First-principles data

intermetallic FePd₃Cu₃Al (space group P-4m2) by EAM (force field) => c44 60.71 GPa